{"formula": "SiSnGe2O8", "sg": "P2/m, monoclinic", "xc": "GGA-PBEsol", "mean Si-site bond distance (CN = 6) [angstrom]": 1.830}